Crystal	Space group	Method	Remark	Relative energy E_rel (reference: P2/c ordering) [meV atom⁻¹]
orthorhombic gallium tantalate (GaTaO4)	P21212	r2SCAN	-	49.00
orthorhombic scandium tantalate (ScTaO4)	Pnc2	r2SCAN	-	17.14
monoclinic CoNiAlSi2	Cm	SevenNet-0 (machine-learned potential)	-	0.067
orthorhombic zinc tungstate (ZnWO4)	Pnc2	PET-OMAD-S (machine-learned potential)	-	63.58
PtMoO4	Pnc2	r2SCAN	doubtful	26.58
orthorhombic Sn3GeTe4	Pmmm	r2SCAN	doubtful: the cells may differ in a second way, such as a distortion that only some of them made, so their differences needn't come from the stated change	5.939